Computed values

La3YO6 (R-3), gap: HSE06, wavelength: 589, thickness: 500 by r2SCAN with independent particles and HSE06's gap, at 589 nm → refractive index at 589 nm (for photon energies below the direct gap) 1.965, double refraction at 589 nm (if that is longer than the direct-gap wavelength) 0.009
Ca4TiSn3Si4O20 (P-1), gap: HSE06, wavelength: 589, thickness: 500 by r2SCAN with independent particles and HSE06's gap, at 589 nm → refractive index at 589 nm (for photon energies below the direct gap) 1.796, double refraction at 589 nm (if that is longer than the direct-gap wavelength) 0.056